[r²SCAN+rVV10] amorphous Si3N4 with 4.3 NH2 and 4.3 NH per nm², reaction N-H* + SiH(NMe2)3 → N-SiH(NMe2)2* + HNMe2 (SiH(NMe2)3 = tris(dimethylamino)silane), 1.16 nm² cell (remark: this method missed its lab check on barriers; its edge-sharing tetrahedra may be unusually reactive; one patch of a glass that a learned potential made; the adsorbed and transition states count from slightly different forms of the surface; the slab has a lower form): ΔE‡ (from the adsorbed state) = 1.28 eV
[DFT-r2SCAN] InGaZnO4 with an amorphous structure, In atom (bonded to 5 O and 1 H; to 6 O without the defect; 2.28 Å from the defect) at an O vacancy holding one H (charge +1; as H on metal; the missing O was bonded to 1 In, 2 Ga and 1 Zn; nearest metals Ga at 1.8 Å, Zn at 2.1 Å, In at 2.3 Å, Ga at 2.3 Å and Ga at 3.4 Å) (remark: not checked against measurements; a learned potential made the glass; without the cell's charged background, about 0.2 eV higher per unit of positive charge; with the core hole its sign may differ): In 1s BE shift (initial state only) vs. mean In BE of the defect-free film = 0.41 eV, change in the atom's initial-state In 1s binding energy on introducing the defect = 0.39 eV
[ωB97M-V//ωB97X-D3(BJ)] the gas-phase dissociation Mg(iPr)Cl⁻ → Mg(iPr)⁻ + Cl (remark: not checked against measurements): dissociation energy D_0 = 4.48 eV
[ωB97M-V/SMD//B3LYP-D4] third transition state in the aqueous cleavage of the Ge-Ge bond of Ge(OGeH3)3-GeH3 (a cluster model of germanium under its native oxide) by water, 3 further explicit waters, in pure water, associative path; at this point: 2 H transfers: IAO charge on the central Ge atom = 1.71 e, leaving Ge atom charge (IAO) = -0.12 e
[r²SCAN+rVV10//rev-vdW-DF2] reaction 3 IrF6(g) + 19 SiH2I2(g) → Ir3Si5(s) + 9/2 SiF4(g) + 19/2 SiI4(g) + 19 H2(g) (remark: this method missed its lab check, putting depositions too far uphill): reaction energy from total electronic energies = -48.27 eV, Gibbs free energy change at 200 °C for gaseous reactants and products each at 1 bar = -52.42 eV, Gibbs free energy change at 300 °C for gaseous reactants and products each at 1 bar = -53.18 eV, Gibbs free energy change at 400 °C for gaseous reactants and products each at 1 bar = -53.97 eV
[DFT-r2SCAN] an interstitial O2 molecule in amorphous In-Ga-Zn oxide (In:Ga:Zn = 5:1:3), at a site beside a void where it rests at charge 0 as a triplet O2 molecule, with O bonded to Zn at 2.47 Å, In at 2.64 Å, and O bonded to Zn at 2.40 Å (remark: a learned potential made the glass; not checked against measurements, and a related check on crystals missed; one site in one model; includes a lasting rearrangement of the glass; in a larger cell the conduction band may take its electrons): effective electron correlation energy (U) = 0.64 eV
[r²SCAN+rVV10//rev-vdW-DF2] Mo(N(CH3)2)4 adsorbed on Mo(110) precovered with 4.6 H per nm², surface cell area 1.75 nm² (remark: the same calculation in rev-vdW-DF2 missed its lab check on clean surfaces): adsorption energy ΔE_ads (exothermic negative) = -4.21 eV
[PBEsol ΔSCF on r²SCAN geometries] α-quartz SiO2, C-C pair (CO–CO), charge 0, atom: C with 1 C at 1.39 Å and 2 Si at 1.86 to 1.89 Å, part of the defect (remark: such values missed their lab check): C 1s binding energy minus that of carbon substituting for silicon in charge state 0 = -7.51 eV